- wurtzite-structure Al₀.₆₇Sc₀.₃₃N with 16.7% of its cation sites occupied by In, zero pressure, one Al₂₄Sc₁₆In₈N₄₈ SQS, single-domain state: r2SCAN+rVV10 (remark: this method missed its lab check) d33 20.5 pm/V, d31 -7.8 pm/V, d15 -3.2 pm/V, effective piezoelectric coefficient d33,f of a clamped film along c 10.98 pm/V
- wz-AlN:Mg,V with 16.7% Mg and 8.33% V as percentages of all cation sites, zero pressure, one Al₃₆Mg₈V₄N₄₈ SQS, single-domain state: r2SCAN+rVV10 (remark: this method missed its lab check) d33 7.6 pm/V, d31 -2.9 pm/V, d15 -2.4 pm/V, effective piezoelectric coefficient d33,f of a clamped film along c 5.41 pm/V
- polar orthorhombic (Pca21) Hf0.5Zr0.5O2 with Y on 12.5% of the cation sites, Ti on 6.25% of the cation sites and compensating vacancies on 3.12% of the O sites, stress-free, one quasi-random Hf13Zr13Y4Ti2O62 cell, single domain, axis 1 the long one and 3 along the polarization as counted from fluorite: r2SCAN+rVV10 (remark: not checked against measurements) d33 -1.1 pm/V, d31 -1.1 pm/V, d32 -1.0 pm/V, d15 -0.4 pm/V, d24 10.4 pm/V, effective piezoelectric coefficient d33,f of a clamped film along c -1.75 pm/V
- wurtzite GaN with 18.8% Mg on the cation sublattice compensated by V_N on 6.25% of N sites, zero pressure, one Ga₃₉Mg₉N₄₅ SQS, single-domain state: HSE06 hybrid DFT (remark: the same calculation in r2SCAN+rVV10 missed its lab check) d33 4.2 pm/V, d31 -2.0 pm/V, d15 -3.9 pm/V, effective piezoelectric coefficient d33,f of a clamped film along c 3.03 pm/V
- wurtzite-structure GaN with 16.7% of its cation sites occupied by Sc, zero pressure, one Ga₄₀Sc₈N₄₈ SQS, single-domain state: GGA-PBEsol (remark: the same calculation in r2SCAN+rVV10 missed its lab check) d33 5.9 pm/V, d31 -2.6 pm/V, d15 -3.5 pm/V, effective piezoelectric coefficient d33,f of a clamped film along c 3.95 pm/V
- polar orthorhombic (Pca21) HfO₂ with Te on 12.5% of the cation sites, σ = 0, Hf₂₈Te₄O₆₄ SQS (one configuration), monodomain, direction 1 = longest axis, direction 3 = +P defined from the fluorite structure: HSE06 hybrid DFT (remark: not checked against measurements; functionals disagree widely) d33 0.0 pm/V, effective piezoelectric coefficient d33,f of a clamped film along c -1.52 pm/V
- wurtzite-structure Al₀.₆₇Sc₀.₃₃N with 2.08% of its cation sites occupied by La, zero pressure, one Al₃₁Sc₁₆LaN₄₈ SQS, single-domain state: HSE06 hybrid DFT (remark: the same calculation in r2SCAN+rVV10 missed its lab check) d33 22.7 pm/V, d31 -8.2 pm/V, d15 -3.0 pm/V, effective piezoelectric coefficient d33,f of a clamped film along c 12.30 pm/V
- wz-GaN:Ca,Hf with 8.33% Ca and 8.33% Hf as percentages of all cation sites, zero pressure, one Ga₄₀Ca₄Hf₄N₄₈ SQS, single-domain state: DFT-LDA (remark: the same calculation in r2SCAN+rVV10 missed its lab check) d33 5.9 pm/V, d31 -2.7 pm/V, d15 -4.3 pm/V, effective piezoelectric coefficient d33,f of a clamped film along c 3.90 pm/V
- wz-GaN:Mg,Sn with 4.17% Mg and 4.17% Sn as percentages of all cation sites, zero pressure, one Ga₄₄Mg₂Sn₂N₄₈ SQS, single-domain state: HSE06 hybrid DFT (remark: the same calculation in r2SCAN+rVV10 missed its lab check) d33 3.0 pm/V, d31 -1.5 pm/V, d15 -3.2 pm/V, effective piezoelectric coefficient d33,f of a clamped film along c 2.21 pm/V
- polar o-ZrO₂ with 6.25% of the cations replaced by Y and 1.56% of the O sites left vacant as compensation, σ = 0, Zr₃₀Y₂O₆₃ SQS (one configuration), monodomain, direction 1 = longest axis, direction 3 = +P defined from the fluorite structure: DFT-LDA (remark: not checked against measurements) d33 -3.5 pm/V, d31 0.8 pm/V, d32 -3.4 pm/V, d15 -1.0 pm/V, d24 9.6 pm/V, effective piezoelectric coefficient d33,f of a clamped film along c -4.40 pm/V
- polar orthorhombic Hf₀.₅Zr₀.₅O₂ whose cation sites are 3.12% La and 3.12% Sc, with 1.56% of the O sites vacant to compensate, σ = 0, Hf₁₅Zr₁₅LaScO₆₃ SQS (one configuration), monodomain, direction 1 = longest axis, direction 3 = +P defined from the fluorite structure: HSE06 hybrid DFT (remark: not checked against measurements) d33 -1.6 pm/V, d31 -3.6 pm/V, d32 -2.5 pm/V, d15 -3.9 pm/V, d24 5.8 pm/V, effective piezoelectric coefficient d33,f of a clamped film along c -3.40 pm/V
- polar o-Hf₀.₅Zr₀.₅O₂ with 18.8% of the cations replaced by Lu and 4.69% of the O sites left vacant as compensation, σ = 0, Hf₁₃Zr₁₃Lu₆O₆₁ SQS (one configuration), monodomain, direction 1 = longest axis, direction 3 = +P defined from the fluorite structure: GGA-PBEsol (remark: not checked against measurements; the polar phase is strongly distorted) d33 -1.0 pm/V, d31 1.5 pm/V, d32 -1.7 pm/V, d15 3.3 pm/V, d24 12.4 pm/V, effective piezoelectric coefficient d33,f of a clamped film along c -1.11 pm/V
- polar o-Hf₀.₇₅Zr₀.₂₅O₂ with 3.12% of the cations replaced by Sr and 1.56% of the O sites left vacant as compensation, σ = 0, Hf₂₃Zr₈SrO₆₃ SQS (one configuration), monodomain, direction 1 = longest axis, direction 3 = +P defined from the fluorite structure: r2SCAN+rVV10 (remark: not checked against measurements) d33 -2.4 pm/V, d31 -2.0 pm/V, d32 -2.8 pm/V, d15 -2.6 pm/V, d24 6.3 pm/V, effective piezoelectric coefficient d33,f of a clamped film along c -3.89 pm/V
- polar o-ZrO₂ with 9.38% of the cations replaced by Mg and 4.69% of the O sites left vacant as compensation, σ = 0, Zr₂₉Mg₃O₆₁ SQS (one configuration), monodomain, direction 1 = longest axis, direction 3 = +P defined from the fluorite structure: GGA-PBEsol (remark: not checked against measurements; a more distorted form of the stress-free polar phase is lower; functionals disagree widely) d33 -0.8 pm/V, effective piezoelectric coefficient d33,f of a clamped film along c -1.22 pm/V
- polar o-Hf₀.₅Zr₀.₅O₂ with 12.5% of the cations replaced by Dy and 3.12% of the O sites left vacant as compensation, σ = 0, Hf₁₄Zr₁₄Dy₄O₆₂ SQS (one configuration), monodomain, direction 1 = longest axis, direction 3 = +P defined from the fluorite structure: r2SCAN+rVV10 (remark: not checked against measurements; functionals disagree widely) d33 -1.4 pm/V, effective piezoelectric coefficient d33,f of a clamped film along c -1.85 pm/V
- wz-Al₀.₆₇Sc₀.₃₃N:Ca,Si with 2.08% Ca and 2.08% Si as percentages of all cation sites, zero pressure, one Al₃₀Sc₁₆SiCaN₄₈ SQS, single-domain state: r2SCAN meta-GGA (remark: the same calculation in r2SCAN+rVV10 missed its lab check) d33 20.9 pm/V, d31 -7.6 pm/V, d15 -2.5 pm/V, effective piezoelectric coefficient d33,f of a clamped film along c 11.56 pm/V